Se1 Zr3 (space group No. 63), +4.5% [010] uniaxial strain, lateral dimensions fixed by DFT-r2SCAN => mean nearest-neighbor separation 2.821 Å, minimum distance from Se to its nearest neighbors 2.781 Å, maximum distance from Se to its first-shell neighbors 3.100 Å
Cr1 Mg1 Ru2 Zn1 (space group No. 59), under biaxial strain of +2.25% in the (100) plane, other dimensions fixed by DFT-HSE06 => N(E) within ~0.4 eV of E_F 0.306 states/eV per atom, strain energy 11.44 meV/atom, average in-plane stress (σ_xx + σ_yy)/2 (tensile > 0) 5.525 GPa